DFT results

At the AM05 level, Bi substituting for Sb in BaSrAgSb [F-43m] (1 in 8) (remark: doubtful: it includes the strain energy of another functional's geometry) shows a substitution energy of 0.22 eV.
At the MS1 level, Pb incorporated on the Sn sublattice (Pb$_{\mathrm{Sn}}$) in BaIn$_2$Ir$_4$Sn$_4$ [I-42m, No. 121] (1 in 12) (remark: doubtful: it includes the strain energy of another functional's geometry) shows a substitution energy of 0.82 eV.
According to rev-vdW-DF2, Al substituting for Mg (9-fold site) in Mg2AuGa2 [C2/m] (1 in 12) (remark: doubtful: it includes the strain energy of another functional's geometry) has a substitution energy of 0.49 eV.
At the r2SCAN level, Bi incorporated on the Te sublattice (Bi$_{\mathrm{Te}}$) in YAsTe [Pnma, No. 62] (1 in 8) (remark: doubtful: the cells may differ in a second way, such as a distortion that only some of them made, so their differences needn't come from the stated change) shows a substitution energy of 1.89 eV.
According to r2SCAN, Co incorporated on the Zn sublattice (Co$_{\mathrm{Zn}}$) (site 2 of 2) in 4H-ZnS (1 in 16) has a substitution energy of 1.06 eV.
At the r2SCAN level, Y substituting for In in phi-AgIn2 [I4/mcm] (1 in 16) shows a substitution energy of -1.34 eV.
According to HSE06, Hf incorporated on the Sc sublattice (Hf$_{\mathrm{Sc}}$) (next to 2 In and 10 Sc) in Sc$_7$In [Fm-3m, No. 225] (1 in 28) has a substitution energy of 0.28 eV.
According to HSE06, Lu substituting for Ir in IrO2 [P42/mnm] (1 in 8) has a substitution energy of -5.52 eV.
At the r2SCAN+D3(BJ)-ATM level, Mg substituting for Sc (3-fold site) in Sc3P [Pnma] (1 in 24) shows a substitution energy of 0.73 eV.
At the r2SCAN+rVV10 level, Li incorporated on the Au sublattice (Li$_{\mathrm{Au}}$) in Sr$_2$Pt$_3$AuSi$_4$ [P-4m2, No. 115] (1 in 4) shows a substitution energy of -0.04 eV.
At the r2SCAN level, Al substituting for Hg in K2HgSiTe4 [I-42m] (1 in 4) shows a substitution energy of -0.34 eV.
According to PET-OMat-S (machine-learned potential), P incorporated on the Se sublattice (P$_{\mathrm{Se}}$) (site 7 of 8) in HfZrSn$_2$Se$_8$ [P3m1, No. 156] (1 in 32) (remark: doubtful: it includes the strain energy of another functional's geometry) has a substitution energy of 2.00 eV.
At the LDA level, In incorporated on the Zr sublattice (In$_{\mathrm{Zr}}$) (6-fold site) in Zr$_3$AlC$_2$ MAX phase [P6$_3$/mmc, No. 194] (1 in 18) (remark: doubtful: it includes the strain energy of another functional's geometry) shows a substitution energy of 5.51 eV.
At the r2SCAN+D3(BJ) level, Sn incorporated on the Al sublattice (Sn$_{\mathrm{Al}}$) (next to 1 As and 3 P) in In$_2$Al$_3$P$_2$As$_3$ [Cm, No. 8] (1 in 15) shows a substitution energy of 2.11 eV.
At the PET-OMat-S (machine-learned potential) level, W incorporated on the Zr sublattice (W$_{\mathrm{Zr}}$) in Zr$_2$AgSe$_4$ [I4$_1$/amd, No. 141] (1 in 8) shows a substitution energy of 3.53 eV.
At the AM05 level, O incorporated on the N sublattice (O$_{\mathrm{N}}$) in HfTiN [P3m1, No. 156] (1 in 9) (remark: doubtful: it includes the strain energy of another functional's geometry) shows a substitution energy of -1.31 eV.
According to LDA, Sb incorporated on the Sn sublattice (Sb$_{\mathrm{Sn}}$) (next to 3 Br and 3 I) in Sn$_3$Br$_2$I$_4$ [P-3m1, No. 164] (1 in 12) (remark: doubtful: it includes the strain energy of another functional's geometry) has a substitution energy of 1.73 eV.
At the HSE06 level, Si incorporated on the C sublattice (Si$_{\mathrm{C}}$) in MAX-phase Ta$_2$GaC (1 in 8) shows a substitution energy of 4.16 eV.
At the HSE06 level, Sn substituting for Cu (site 2 of 2) in Cu3AsS4 [Pmn21] (1 in 12) (remark: doubtful: it includes the strain energy of another functional's geometry) shows a substitution energy of 2.32 eV.
At the r2SCAN level, Mg incorporated on the Li sublattice (Mg$_{\mathrm{Li}}$) in LiCdPSe$_4$ [I-4, No. 82] (1 in 5) shows a substitution energy of 1.06 eV.
According to SevenNet-l3i5 (machine-learned potential), Ti incorporated on the Mn sublattice (Ti$_{\mathrm{Mn}}$) in MnFePt$_3$Ni$_3$ [P-4m2, No. 115] (1 in 4) has a substitution energy of -2.09 eV.
According to N12, Se incorporated on the Cl sublattice (Se$_{\mathrm{Cl}}$) (2-fold site) in H$_4$CdCN$_2$OCl$_2$ [P-1, No. 2] (1 in 8) (remark: doubtful: it includes the strain energy of another functional's geometry) has a substitution energy of 2.70 eV.
At the HSE06 level, Mn incorporated on the In sublattice (Mn$_{\mathrm{In}}$) in hexagonal GdInO$_3$ (1 in 6) (remark: doubtful: it includes the strain energy of another functional's geometry) shows a substitution energy of -0.69 eV.
According to AM05, Rb incorporated on the Ba sublattice (Rb$_{\mathrm{Ba}}$) in BaSi$_2$ [P4$_3$32, No. 212] (1 in 8) (remark: doubtful: it includes the strain energy of another functional's geometry) has a substitution energy of 1.45 eV.
At the SG4 level, S incorporated on the Sb sublattice (S$_{\mathrm{Sb}}$) in CaZnSbH [R3m, No. 160] (1 in 8) shows a substitution energy of -0.38 eV.
According to PBEsol, Ti incorporated on the Nb sublattice (Ti$_{\mathrm{Nb}}$) (site 1 of 2) in Hf$_2$Nb$_3$C$_5$ [C2/m, No. 12] (1 in 9) has a substitution energy of -0.46 eV.
According to HSE06, Pb substituting for Ca in CaYS2 [R-3m] (1 in 7) has a substitution energy of 4.17 eV.
At the PBEsol level, Zr substituting for Y in YAu8Al2 [C2/m] (1 in 4) shows a substitution energy of 1.23 eV.
According to mBEEF, Ta substituting for Ca in cubic antiperovskite Ca3GeO [Pm-3m] (1 in 24) (remark: doubtful: it includes the strain energy of another functional's geometry) has a substitution energy of 4.36 eV.
At the SG4 level, Ga incorporated on the Ge sublattice (Ga$_{\mathrm{Ge}}$) (next to 1 Ge and 3 Si) in SnGeSi$_4$ [P3m1, No. 156] (1 in 6) (remark: doubtful: it includes the strain energy of another functional's geometry) shows a substitution energy of -0.06 eV.
According to MACE-MPA-0 (machine-learned potential), O substituting for N (site 1 of 3) in Ta2Nb4CN5 [P-6m2] (1 in 20) has a substitution energy of -0.61 eV.
According to HSE06, Sn incorporated on the Bi sublattice (Sn$_{\mathrm{Bi}}$) in La$_2$AsBi [R-3m, No. 166] (1 in 7) has a substitution energy of 1.46 eV.